Relaxed structures from a DFT study of interstitial Cu at the perfect basal screw dislocation in GaN (P63mc)

They can include metastable forms and reference structures, such as a clean host or a free molecule. Learned potentials proposed many of the starting structures, and made any amorphous part.

The defect in the dipole's cell (CuGa288N288, net moment 1 μB), relaxed in r2SCAN:
577
Lattice="16.6421 -15.5336 1.5917 16.5744 15.5336 -1.592 0 0 12.7345" pbc="T T T"
N 23.263 7.47 -0.72
Ga 10.37 8.073 -0.607
N 21.404 4.925 -0.455
N 12.21 7.443 -0.462
Ga 21.426 8.109 -0.543
N 21.436 10.057 -0.505
Ga 12.218 10.666 -0.458
Ga 12.218 5.494 -0.416
Ga 17.726 5.52 -0.354
N 17.735 7.467 -0.422
Ga 15.895 8.095 -0.4
N 15.904 10.043 -0.389
Ga 17.74 10.686 -0.395
N 15.894 4.867 -0.33
N 17.742 12.635 -0.314
Ga 15.904 13.268 -0.276
N 12.201 2.258 -0.195
N 17.699 2.279 -0.189
Ga 15.869 2.919 -0.176
Ga 17.688 0.33 0.046
Ga 22.979 0.507 -0.018
N 15.879 -0.324 0.101
Ga 12.234 0.314 0.166
N 3.866 2.277 0.219
Ga 29.746 2.916 0.215
N 17.752 -2.911 0.301
Ga 15.914 -2.273 0.279
N 12.244 -2.918 0.376
Ga 21.432 -2.277 0.399
N 10.427 -0.326 0.369
N 25.978 2.259 0.362
Ga 10.412 -2.27 0.522
N 10.404 -5.491 0.641
Ga 7.609 2.901 0.568
N 7.612 4.85 0.623
Ga 26.052 5.513 0.606
Ga 23.304 -4.841 0.699
N 23.282 -2.872 0.722
Ga 6.702 -4.843 0.925
Ga 24.195 2.97 0.876
N 24.215 4.904 0.905
Ga 24.199 8.091 0.861
N 27.023 -5.513 0.975
N 6.693 -2.889 0.958
Ga 9.442 5.482 0.973
N 9.432 7.433 0.97
Ga 27.036 -2.267 1.135
Ga 20.479 5.551 1.143
N 20.494 7.489 1.066
Ga 13.137 8.081 1.136
N 13.147 10.029 1.135
Ga 20.506 10.685 1.107
N 28.869 -2.92 1.245
Ga 4.858 -2.269 1.175
N 9.392 2.244 1.24
N 13.145 4.853 1.196
N 18.649 4.887 1.241
N 14.978 7.452 1.192
Ga 18.654 8.109 1.164
N 18.663 10.055 1.187
Ga 14.981 10.676 1.207
N 27.084 -0.318 1.3
Ga 6.648 0.351 1.321
N 20.44 2.297 1.295
Ga 14.977 5.503 1.254
N 14.988 12.624 1.301
Ga 18.664 13.27 1.287
N 4.844 -0.318 1.399
N 14.963 2.269 1.438
Ga 13.129 2.907 1.387
Ga 18.613 2.939 1.378
N 32.553 -0.316 1.485
Ga 1.161 0.331 1.497
Ga 28.89 0.323 1.456
Ga 20.36 0.344 1.59
N 15.007 -13.26 1.743
N 18.584 -0.326 1.661
Ga 14.986 0.32 1.689
Ga 18.686 -12.609 1.766
N 13.166 -0.326 1.774
N 28.81 2.27 1.797
Ga 4.798 2.927 1.85
N 18.7 -10.66 1.921
Ga 15.015 -10.03 1.928
N 15.003 -2.911 1.892
Ga 13.166 -2.274 1.942
Ga 18.672 -2.275 1.886
Ga 26.973 2.919 1.944
N 13.179 -10.671 1.991
Ga 20.536 -10.02 2.008
N 15.007 -8.08 1.993
Ga 18.693 -7.439 2.012
N 18.693 -5.489 1.994
Ga 15.006 -4.86 1.986
N 20.516 -2.903 2.002
Ga 9.444 0.316 1.952
N 6.592 2.241 2.034
N 20.533 -8.073 2.104
Ga 13.166 -7.448 2.057
N 13.169 -5.499 2.066
Ga 20.534 -4.855 2.075
N 9.466 -8.073 2.219
Ga 9.472 -4.856 2.248
N 9.463 -2.906 2.156
N 26.985 4.859 2.162
Ga 6.664 5.487 2.205
Ga 24.238 -7.451 2.325
N 24.25 -5.492 2.312
Ga 24.297 -2.344 2.35
N 24.534 -0.437 2.355
Ga 22.952 0.567 2.444
N 7.633 -5.488 2.495
Ga 7.641 -2.255 2.54
Ga 23.275 5.484 2.54
N 23.269 7.445 2.472
Ga 26.107 -4.891 2.568
N 23.197 2.45 2.564
N 10.387 4.844 2.604
Ga 10.376 8.054 2.579
Ga 21.434 8.098 2.648
N 26.126 -2.956 2.689
N 21.407 4.929 2.729
N 12.217 7.434 2.721
N 21.437 10.049 2.68
Ga 12.226 10.657 2.728
N 3.925 -2.898 2.766
N 7.69 -0.313 2.758
Ga 10.375 2.901 2.83
Ga 21.357 3.002 2.842
Ga 12.221 5.488 2.768
Ga 17.735 5.515 2.837
N 17.739 7.463 2.764
Ga 15.898 8.092 2.785
N 15.904 10.041 2.796
Ga 17.74 10.685 2.791
Ga 29.793 -2.273 2.864
N 15.902 4.865 2.856
N 17.742 12.634 2.872
Ga 15.904 13.267 2.91
N 29.812 -0.322 3.039
Ga 3.908 0.341 3.039
Ga 26.24 0.34 2.957
N 12.201 2.258 2.988
N 17.722 2.279 3.005
Ga 15.887 2.916 3.014
N 2.086 -0.314 3.063
Ga 31.631 0.325 3.095
N 21.378 -0.301 3.183
N 17.763 -13.257 3.335
Ga 15.932 -12.616 3.347
N 15.916 -0.318 3.299
Ga 17.74 0.331 3.263
Ga 12.235 0.314 3.351
N 3.864 2.276 3.401
Ga 29.747 2.914 3.397
N 15.939 -10.666 3.506
Ga 17.775 -10.024 3.518
N 17.764 -2.9 3.495
Ga 15.924 -2.269 3.467
N 21.464 -10.657 3.601
Ga 12.248 -10.034 3.604
N 17.771 -8.074 3.597
Ga 15.931 -7.442 3.584
N 15.933 -5.493 3.579
Ga 17.771 -4.852 3.578
N 12.243 -2.92 3.561
Ga 21.489 -2.254 3.576
N 10.427 -0.327 3.553
N 26.042 2.254 3.555
N 12.238 -8.083 3.656
Ga 21.464 -7.447 3.712
N 21.469 -5.497 3.685
Ga 12.242 -4.867 3.663
Ga 10.411 -2.27 3.706
Ga 10.397 -7.45 3.804
N 10.403 -5.498 3.827
Ga 7.608 2.9 3.751
N 7.611 4.849 3.807
Ga 26.043 5.477 3.802
N 23.303 -8.093 3.894
Ga 23.31 -4.875 3.895
N 23.31 -2.921 3.937
Ga 24.203 8.086 4.043
Ga 6.702 -4.845 4.11
N 6.691 -2.891 4.142
Ga 24.213 2.825 4.14
N 24.216 4.816 4.117
N 27.037 -5.539 4.163
Cu 24.266 -0.319 4.175
Ga 9.444 5.477 4.16
N 9.437 7.427 4.16
Ga 27.052 -2.291 4.336
Ga 20.496 5.531 4.341
N 20.499 7.474 4.256
Ga 13.139 8.076 4.322
Ga 18.66 8.102 4.35
N 13.148 10.023 4.325
Ga 20.507 10.682 4.291
N 28.887 -2.931 4.433
Ga 4.856 -2.269 4.359
N 9.391 2.244 4.423
N 13.147 4.852 4.381
N 18.664 4.876 4.429
Ga 14.98 5.5 4.437
N 14.979 7.449 4.376
N 18.666 10.05 4.371
Ga 14.983 10.672 4.393
Ga 6.645 0.35 4.504
N 20.493 2.293 4.486
N 14.992 12.62 4.489
Ga 18.664 13.269 4.472
N 4.841 -0.319 4.582
N 27.134 -0.342 4.561
N 14.965 2.268 4.619
Ga 13.132 2.906 4.569
Ga 18.654 2.924 4.571
N 32.552 -0.317 4.671
Ga 1.161 0.33 4.682
Ga 28.923 0.315 4.674
Ga 20.571 0.354 4.814
N 15.009 -13.26 4.925
Ga 18.684 -12.611 4.948
N 18.722 -0.303 4.858
Ga 14.992 0.32 4.871
N 13.17 -0.326 4.956
N 28.837 2.264 4.99
Ga 4.796 2.925 5.033
N 18.698 -10.662 5.103
Ga 15.014 -10.03 5.11
N 15.005 -2.911 5.074
Ga 13.167 -2.275 5.125
Ga 18.706 -2.256 5.067
Ga 9.442 0.315 5.134
Ga 27.001 2.899 5.15
N 13.178 -10.672 5.172
Ga 20.534 -10.024 5.191
N 15.008 -8.08 5.176
Ga 13.167 -7.449 5.24
Ga 18.696 -7.437 5.194
N 13.171 -5.501 5.249
N 18.702 -5.485 5.177
Ga 15.007 -4.86 5.168
N 20.545 -2.887 5.177
N 6.591 2.241 5.217
N 20.533 -8.078 5.287
Ga 20.543 -4.848 5.255
N 9.461 -2.907 5.338
N 9.463 -8.098 5.407
Ga 9.471 -4.857 5.43
N 26.996 4.847 5.356
Ga 6.663 5.483 5.391
Ga 24.241 -7.466 5.513
N 24.256 -5.513 5.509
Ga 24.319 -2.428 5.639
N 7.634 -5.493 5.678
Ga 7.641 -2.256 5.723
Ga 23.282 5.481 5.713
N 23.272 7.44 5.653
Ga 26.12 -4.927 5.755
N 10.387 4.842 5.789
Ga 10.374 8.055 5.774
Ga 21.437 8.096 5.831
N 26.156 -3.004 5.884
N 24.569 -0.554 5.909
N 7.688 -0.314 5.941
N 23.225 2.205 5.869
N 21.436 4.875 5.919
N 12.216 7.434 5.907
N 17.738 7.459 5.946
N 21.439 10.047 5.864
Ga 12.224 10.652 5.916
N 3.925 -2.9 5.95
Ga 10.374 2.9 6.013
Ga 21.427 2.922 6.049
N 15.902 4.863 6.039
Ga 12.22 5.488 5.951
Ga 17.736 5.51 6.016
Ga 15.898 8.09 5.969
N 15.905 10.039 5.982
Ga 17.742 10.682 5.974
Ga 29.798 -2.28 6.057
N 17.743 12.631 6.057
Ga 15.906 13.265 6.098
N 2.085 -0.315 6.248
Ga 3.907 0.341 6.223
Ga 26.218 0.292 6.24
N 12.2 2.257 6.169
N 17.724 2.275 6.178
Ga 15.89 2.913 6.191
N 29.829 -0.331 6.253
Ga 31.641 0.323 6.291
Ga 17.766 0.327 6.42
N 17.764 -13.258 6.518
Ga 15.932 -12.617 6.531
N 15.933 -0.318 6.47
N 21.469 -0.326 6.506
Ga 12.232 0.313 6.53
Ga 15.931 -2.269 6.644
N 3.864 2.275 6.586
Ga 29.76 2.914 6.589
N 15.939 -10.667 6.689
Ga 17.775 -10.024 6.7
N 12.241 -2.922 6.741
N 17.771 -2.9 6.665
N 10.425 -0.327 6.733
N 21.463 -10.659 6.785
Ga 12.253 -10.036 6.788
N 12.24 -8.086 6.839
N 17.772 -8.075 6.778
Ga 15.932 -7.443 6.766
N 15.935 -5.493 6.761
Ga 12.242 -4.868 6.845
Ga 17.773 -4.852 6.756
Ga 21.478 -2.283 6.784
Ga 23.249 0.367 6.764
N 26.054 2.242 6.758
Ga 21.46 -7.453 6.895
N 21.46 -5.504 6.869
Ga 10.411 -2.27 6.888
Ga 7.608 2.9 6.936
Ga 10.398 -7.454 6.982
N 10.403 -5.501 7.008
N 7.612 4.848 6.992
Ga 26.061 5.491 6.984
N 23.301 -8.098 7.082
Ga 23.304 -4.905 7.094
N 23.277 -2.97 7.144
Ga 24.205 8.089 7.223
Ga 6.703 -4.846 7.292
N 6.692 -2.892 7.325
Ga 24.249 2.906 7.32
N 24.226 4.851 7.301
Ga 9.444 5.476 7.345
N 9.435 7.424 7.348
N 27.032 -5.537 7.37
N 20.501 7.463 7.432
Ga 4.857 -2.269 7.542
Ga 27.053 -2.298 7.525
Ga 20.499 5.515 7.509
Ga 13.137 8.079 7.507
Ga 18.662 8.098 7.53
N 13.146 10.026 7.513
Ga 20.507 10.684 7.472
N 28.884 -2.937 7.625
N 9.391 2.243 7.607
N 13.143 4.853 7.565
N 18.661 4.875 7.611
Ga 14.976 5.501 7.617
N 14.977 7.449 7.559
N 18.668 10.047 7.554
Ga 14.981 10.673 7.577
Ga 6.645 0.35 7.687
N 20.464 2.274 7.674
Ga 13.128 2.907 7.75
Ga 18.639 2.925 7.748
N 14.987 12.621 7.675
Ga 18.666 13.27 7.655
N 27.137 -0.359 7.785
N 4.842 -0.319 7.765
N 14.96 2.267 7.794
N 32.557 -0.319 7.865
Ga 1.163 0.33 7.87
Ga 28.915 0.315 7.875
N 18.673 -0.317 8.047
Ga 14.986 0.318 8.037
Ga 20.491 0.338 8.029
N 15.019 -13.261 8.113
Ga 18.683 -12.611 8.132
N 13.165 -0.327 8.132
N 15.003 -2.913 8.249
N 28.84 2.265 8.178
Ga 4.797 2.926 8.217
N 18.697 -10.662 8.286
Ga 15.018 -10.03 8.294
Ga 15.007 -4.862 8.348
Ga 13.166 -2.276 8.304
Ga 18.686 -2.269 8.254
Ga 9.442 0.315 8.317
Ga 27.009 2.906 8.342
N 13.183 -10.672 8.359
Ga 20.534 -10.024 8.376
N 15.009 -8.081 8.358
Ga 13.168 -7.449 8.423
Ga 18.694 -7.44 8.378
N 13.17 -5.501 8.431
N 18.695 -5.49 8.36
Ga 20.535 -4.856 8.443
N 20.521 -2.902 8.371
N 6.591 2.241 8.401
N 20.532 -8.078 8.474
N 9.462 -2.907 8.521
N 27.001 4.855 8.542
N 9.467 -8.09 8.59
Ga 9.473 -4.856 8.611
N 24.341 -0.335 8.587
Ga 6.663 5.484 8.576
Ga 24.241 -7.468 8.703
N 24.252 -5.52 8.697
Ga 24.261 -2.261 8.714
N 23.267 7.456 8.833
N 7.636 -5.491 8.86
Ga 26.088 -4.879 8.937
Ga 7.641 -2.256 8.906
Ga 23.269 5.506 8.893
N 23.185 2.25 9.019
N 10.386 4.842 8.974
Ga 10.367 8.075 8.952
Ga 21.431 8.101 9.008
N 21.438 10.051 9.046
N 3.927 -2.899 9.133
N 26.082 -2.934 9.059
N 7.688 -0.314 9.123
N 21.424 4.888 9.101
Ga 12.216 5.494 9.134
N 12.208 7.443 9.09
N 17.736 7.462 9.127
Ga 12.212 10.664 9.097
Ga 29.793 -2.277 9.243
Ga 10.374 2.9 9.197
Ga 21.388 2.94 9.225
N 15.895 4.866 9.221
Ga 17.729 5.514 9.194
Ga 15.896 8.092 9.15
N 15.905 10.04 9.164
Ga 17.742 10.683 9.156
N 17.744 12.632 9.239
Ga 26.063 0.303 9.325
Ga 15.907 13.266 9.279
N 2.09 -0.315 9.433
N 29.821 -0.33 9.446
Ga 3.91 0.341 9.408
N 12.2 2.257 9.352
N 17.701 2.276 9.355
Ga 15.872 2.918 9.37
Ga 31.634 0.323 9.48
N 15.892 -0.323 9.646
Ga 17.706 0.329 9.591
N 17.767 -13.257 9.705
Ga 15.936 -12.617 9.719
N 21.414 -0.316 9.687
Ga 12.232 0.313 9.71
N 17.753 -2.911 9.847
Ga 15.917 -2.273 9.827
Ga 23.203 0.388 9.834
N 3.866 2.276 9.77
Ga 29.757 2.913 9.778
N 15.94 -10.667 9.875
Ga 17.775 -10.025 9.884
N 15.928 -5.496 9.944
Ga 17.766 -4.859 9.939
N 12.243 -2.92 9.923
N 10.424 -0.327 9.915
N 26.007 2.258 9.919
N 21.463 -10.658 9.97
Ga 12.259 -10.033 9.973
N 12.242 -8.083 10.023
N 17.77 -8.077 9.962
Ga 15.93 -7.445 9.95
Ga 12.244 -4.866 10.028
Ga 21.456 -2.276 9.968
Ga 21.466 -7.446 10.078
N 21.47 -5.495 10.051
Ga 10.412 -2.27 10.07
Ga 7.61 2.901 10.12
Ga 10.402 -7.446 10.166
N 10.404 -5.496 10.191
N 7.612 4.849 10.176
Ga 26.058 5.506 10.163
N 23.301 -8.098 10.269
Ga 23.308 -4.85 10.255
N 23.286 -2.896 10.274
Ga 24.203 8.097 10.406
N 27.017 -5.509 10.542
Ga 6.703 -4.844 10.474
N 6.693 -2.89 10.508
Ga 24.214 2.954 10.462
N 24.219 4.891 10.469
Ga 9.442 5.484 10.526
N 9.43 7.435 10.525
N 20.495 7.478 10.612
Ga 4.859 -2.268 10.725
Ga 27.021 -2.269 10.692
N 13.141 4.856 10.747
Ga 20.481 5.536 10.685
N 14.975 7.453 10.742
Ga 13.135 8.084 10.688
Ga 18.655 8.105 10.712
N 13.144 10.032 10.689
N 18.666 10.052 10.738
Ga 20.506 10.687 10.655
N 28.856 -2.921 10.803
N 9.393 2.243 10.792
N 20.423 2.289 10.847
N 18.647 4.884 10.791
Ga 14.974 5.504 10.801
Ga 14.98 10.676 10.758
Ga 18.665 13.271 10.838
N 4.844 -0.318 10.949
N 27.036 -0.325 10.902
Ga 6.648 0.351 10.871
Ga 13.124 2.909 10.934
Ga 18.605 2.937 10.924
N 14.984 12.624 10.853
N 32.562 -0.319 11.045
Ga 28.851 0.315 11.033
N 14.956 2.269 10.981
Ga 1.166 0.332 11.052
N 18.591 -0.326 11.206
Ga 14.972 0.319 11.224
Ga 20.38 0.349 11.157
N 15.016 -13.261 11.3
Ga 18.686 -12.609 11.317
N 13.156 -0.327 11.318
N 14.999 -2.914 11.436
Ga 18.669 -2.275 11.432
N 28.811 2.266 11.355
Ga 4.798 2.928 11.401
N 13.183 -10.672 11.545
N 18.699 -10.659 11.472
Ga 15.018 -10.03 11.48
N 15.008 -8.081 11.543
N 18.689 -5.496 11.543
Ga 15.005 -4.862 11.534
N 20.504 -2.921 11.544
Ga 13.163 -2.275 11.489
Ga 9.445 0.315 11.502
Ga 26.978 2.905 11.508
Ga 20.536 -10.02 11.56
Ga 13.168 -7.448 11.608
Ga 18.692 -7.443 11.562
N 13.168 -5.5 11.616
Ga 20.529 -4.866 11.621
N 6.592 2.241 11.585
N 20.533 -8.072 11.656
N 9.464 -2.903 11.705
N 24.285 -0.302 11.669
N 26.991 4.855 11.72
N 9.467 -8.077 11.772
Ga 9.474 -4.852 11.795
Ga 6.664 5.489 11.757
Ga 24.237 -7.448 11.88
N 24.243 -5.492 11.868
Ga 24.236 -2.238 11.88
N 7.636 -5.484 12.043
Ga 26.081 -4.857 12.118
Ga 7.642 -2.255 12.09
N 23.153 2.371 12.107
Ga 23.259 5.522 12.071
N 26.064 -2.904 12.242
N 10.387 4.845 12.155
N 3.927 -2.897 12.316
N 7.69 -0.313 12.308
Ga 29.789 -2.272 12.415
Ga 10.375 2.902 12.382
Ga 21.341 2.992 12.382
Ga 26.018 0.321 12.494
N 2.09 -0.314 12.616
N 29.811 -0.324 12.59
Ga 3.911 0.342 12.591
Ga 31.629 0.325 12.646
N 21.25 -0.348 12.758
N 17.767 -13.256 12.888
Ga 15.936 -12.615 12.903
N 15.94 -10.666 13.059
Ga 17.775 -10.024 13.069
N 17.77 -8.076 13.148
Ga 15.929 -7.444 13.135
N 15.928 -5.495 13.13
Ga 17.766 -4.86 13.124
N 21.465 -10.656 13.153
Ga 12.251 -10.033 13.156
N 12.239 -8.082 13.207
N 21.468 -5.488 13.237
Ga 12.244 -4.864 13.213
Ga 21.466 -7.441 13.263
N 23.302 -8.091 13.447
Ga 10.401 -7.44 13.35
